DFT results

When the Al_Ru-N_i pair in Ru (P63/mmc) (supercell of 96 sites, pair distance 1.99 Å, 2 shared host neighbours, N with 5 neighbouring Ru) is calculated with r2SCAN, the shortest N-Ru distance is 2.00 Å.